Simulation summary

* silicon (111) terminated atop every surface silicon atom by hydrogen, with 5.2 hydrogen per nm² exchanged for fluorine, one impact of a neutral 25 eV Ar atom, perpendicular incidence, path 1.28 Å from F lying 1.6 Å above the top and 1.25 Å from Si lying 0.1 Å below the top, slab temperature 0 K: r2SCAN molecular dynamics (remark: not checked against measurements; an atom ended towards the impact's periodic image; one trajectory, not a mean) relaxed depth of the Ar that stays (below the host's highest atom, negative above it) 1.5 Å, distance from the Ar that stays to the nearest Si atom (after relaxing) 2.53 Å, number of the slab's bonds left broken (between the atoms that remain, after relaxing) 2, number of new bonds in the slab (between the atoms that remain, after relaxing) 1